Formula & Case & Theory & Remark & s-projected atomic spin population (PAW sphere) [electrons] & np↑ − np↓ within the atomic PAW sphere [electrons] \\
\hline
a-InGaZnO4 (cooling rate 270 K/ps) & O atom (neighbours Ga at 2.07 Å (which has 5 O), In at 2.16 Å (6 O), In at 2.16 Å (6 O), In at 2.19 Å (4 O); 2.85 Å from the defect) at an O vacancy (charge +1; the missing O was bonded to 1 In and 2 Zn; nearest metals Zn at 1.7 Å, In at 1.9 Å, Zn at 2.3 Å, In at 3.3 Å and Zn at 3.3 Å) & HSE06 on r²SCAN geometries & a learned potential made the glass; it may ionize in a larger cell; this form is never the stable one in HSE06 & 0.007 & 0.044 \\